DFT results

## FeMo<sub>2</sub>W [Cmmm, orthorhombic]
r²SCAN + SOC results
anisotropy constant K: 2.19 MJ/m³
magnetic anisotropy energy (MAE): 0.81 meV per magnetic atom